| crystal | space group | case | theory | result |
|---|---|---|---|---|
| Cd1 I1 Mn1 P1 | No. 8 | - | DFT-PBEsol | density of states N(E) averaged over approximately EF ± 0.4 eV 0.411 states/eV per atom; largest atomic spin magnetic moment 3.157 μB |
| B5 N6 Sc1 | No. 187 | - | r2SCAN+D3(BJ) | density of states N(E) averaged over approximately EF ± 0.4 eV 0.119 states/eV per atom |
| Mo1 Nb1 W2 | No. 6 | - | DFT-PBE | density of states N(E) averaged over approximately EF ± 0.4 eV 0.448 states/eV per atom |
| Ga2 N1 Sb1 | No. 156 | - | DFT-r2SCAN | density of states N(E) averaged over approximately EF ± 0.4 eV 0.260 states/eV per atom |
| Ge1 Mo2 Si7 Ta2 | No. 44 | - | DFT-r2SCAN | density of states N(E) averaged over approximately EF ± 0.4 eV 0.269 states/eV per atom |
| Mo1 S1 Te1 | No. 156 | - | PBE+rVV10L | density of states N(E) averaged over approximately EF ± 0.4 eV 0.120 states/eV per atom |
| Ge7 Si1 Sn4 | No. 156 | (0001)-plane biaxial strain: +1.6% | DFT-PBE | density of states N(E) averaged over approximately EF ± 0.4 eV 0.126 states/eV per atom |
| Co3ZnN | Pm-3m | spins ferromagnetic | RPBE | density of states N(E) averaged over approximately EF ± 0.4 eV 0.869 states/eV per atom; spin polarisation of the electronic states near the Fermi level -37.61 %; largest atomic spin magnetic moment 1.026 μB |